DFT results

- gaseous Ir(allyl)(CO)3, name: (allyl)tricarbonyliridium: binary-encounter-Bethe (BEB) theory on Hartree-Fock orbitals with an ωB97M-V threshold (remark: not checked against measurements; Hartree-Fock's electronic state may differ from DFT's) electron-impact ionization rate constant (Maxwellian EEDF, Te = 2 eV) 5.9e-16 m³/s, electron-impact ionization rate constant (Maxwellian EEDF, Te = 3 eV) 4e-15 m³/s, electron-impact ionization rate constant (Maxwellian EEDF, Te = 5 eV) 2.4e-14 m³/s, electron-impact ionization rate constant (Maxwellian EEDF, Te = 10 eV) 1.3e-13 m³/s
- the gas-phase protolysis MoCl4 + HCOOH → Mo(HCOO)Cl3 + HCl: ωB97M-V//ωB97X-D3(BJ) transmission coefficient κ (Eckart tunneling, highest TS, 100 °C) 1, transmission coefficient κ (Eckart tunneling, highest TS, 200 °C) 1, transmission coefficient κ (Eckart tunneling, highest TS, 300 °C) 1, transmission coefficient κ (Eckart tunneling, highest TS, 400 °C) 1
- amorphous Al2O3 on amorphous InGaZn4O7, Al atom (bonded to 4 O at 1.70 to 1.80 Å; 1.8 Å from the defect's centre; 3.3 Å into the amorphous Al2O3 from the interface) at an O vacancy (charge +2; 5.1 Å into the amorphous Al2O3 from the interface) in a stack: HSE06 ΔSCF (remark: atoms' shifts narrowly missed their lab check; one small model of the interface; includes a wider rearrangement of the stack; the frozen core made Al's shifts 12% off in test molecules) Al 2p core-level shift relative to the same atom in the defect-free structure 1.14 eV
- amorphous SiBCN (hydrogen content 8 at.%, cell composition Si28B24N54C8H10), reaction B-C + H2O → B-OH + H-C of one molecule with one B-C bond, reaction at B having 2 B–N and 1 B–C bonds, cleaving a representative 1.6 Å bond to C that is 4-fold coordinated by B at 108°, 118° and 119° to the cleaved bond: r2SCAN+rVV10 (remark: the glass is a bond-switching model; this glass's gap and easiest reactions may be those of defects) ZPE correction to the energy of the reactant complex (relative to the isolated molecule and pristine glass) 0.10 eV, zero-point energy (ZPE) contribution to the transition state energy, referenced to the isolated molecule and the empty glass -0.03 eV, ZPE-corrected minus uncorrected reaction energy (both measured from the free gas and the empty glass) 0.14 eV
- N on O's site in amorphous InGaZnO4 of low density (5.24 g/cm³), at an O site originally bonded to Zn at 1.86 Å, Zn at 1.89 Å, In at 2.05 Å: HSE06 (relaxed in HSE06) (remark: a learned potential made the glass; not checked against measurements, and a related check on crystals missed; one site in one model) trap depth Ec − Et (+1/0) 1.42 eV, trap depth Ec − Et (0/−1) 0.64 eV, trap level Et − Ev (+1/−1) 1.62 eV, trap level Et − Ev (+1/0) 1.22 eV, trap level Et − Ev (0/−1) 2.01 eV
- 4H-SiC in P63mc, P on Si's site next to a vacancy of C, 4H polytype, charge 0, spin 1/2, on the quasi-cubic site of C and the quasi-cubic site of Si, about Cs symmetry, nucleus: Si with 3 C at 1.89 to 1.98 Å, 3.01 Å from the atom with the most spin, mean of 2 alike: PBEsol on HSE06 geometries local spin population from Voronoi analysis 0.094 electrons
- wurtzite Al0.67Sc0.33N doped with 4.17% Y on the cation sites, no applied stress, one SQS realization with cell contents Al30Sc16Y2N48: r2SCAN+rVV10 √(C33^D/ρ) 8.50 km/s
- H-transfer step from adsorbed CH3CHCH to the Ru(10-11) surface, CH3CHCH* → CH3CCH* + H*: rev-vdW-DF2 d(C–H) at the transition state for the bond being cleaved 1.44 Å, ν_imag of the transition state (magnitude, slab frozen) 749 cm-1, net atomic Bader charges summed over the adsorbate in the transition state -0.51 e, ZPE difference between transition state and initial state -0.14 eV
- cubic C in Fd-3m, No. 227, point defect W_{C}, energetically preferred configuration in each charge state: HSE06 hybrid DFT relaxation volume in charge state 0 15.0 Å3, slope of the defect formation energy versus biaxial strain in the (001) plane (tensile positive) for charge state 0 -778 meV/%, ∂E_form/∂ε for [110] uniaxial loading with free lateral relaxation, tensile strain positive, charge 0 -385 meV/%
- amorphous InZnO_x (In/Zn = 1/1), In atom (with a share of the trapped electrons; neighbours O at 2.10, 2.17, 2.24, 2.37 and 2.49 Å; nearest metal In at 3.07 Å; 1.82 Å from the defect) at an O vacancy holding one H (charge -1; as H on metal; the missing O was bonded to 2 In and 1 Zn; nearest metals In at 1.6 Å, In at 1.8 Å, Zn at 2.3 Å, In at 3.2 Å and In at 3.3 Å): r2SCAN ΔSCF (remark: not checked against measurements; a learned potential made the glass; the structure isn't a minimum in HSE06; it may ionize in a larger cell; metals trap two of the electrons, and in HSE06 such forms are almost never as stable as charge +1; without the cell's charged background, about 0.2 eV higher per unit of positive charge) In 3d chemical shift in binding energy, referenced to the average of all In sites in the defect-free film -0.01 eV
- adsorbed Pt monomer on clean θ-TaN(0001) (Ta-terminated): RPBE (remark: the same calculation in r2SCAN+rVV10 missed its lab check on barriers) adatom migration barrier for hopping in the most favourable direction 0.500 eV
- MoCl4/Mo(111): rev-vdW-DF2 (remark: some starts fell apart, so it may be short-lived) ΔZPVE on adsorption 0.02 eV, q_Bader(ads) -1.48 e, adsorption-induced work function shift Δφ for a surface area of 1.2 nm² per adsorbate 0.36 eV, highest harmonic vibrational frequency of the adsorbate 299 cm-1